Calculated properties

initially adsorbate-free Cu(111) slab with F added at an areal density of 4.6 nm⁻², recoil ejection of CuF from the surface, kick along the outward normal to the group CuF as a whole with ligands that it shared with its neighbours, which has 9 Cu-Cu and 2 F-Cu bonds to the surface and whose Cu lies 1.45 Å below the highest atom, 0.66 nm² cell at 0 K, one trajectory after a recoil of 5.387 eV
functional: r2SCAN molecular dynamics
remark: may be off, as the trajectory didn't conserve energy well
atomic-sphere magnetic moment of the CuF group at t = 15.4 fs: 0.00 μB
atomic-sphere magnetic moment of the CuF group at t = 30.9 fs: 0.00 μB
atomic-sphere magnetic moment of the CuF group at t = 50.48 fs: 0.00 μB
atomic-sphere magnetic moment of the CuF group at t = 70.04 fs: 0.00 μB
atomic-sphere magnetic moment of the CuF group at t = 92.92 fs: 0.00 μB
atomic-sphere magnetic moment of the CuF group at t = 122.34 fs: 0.00 μB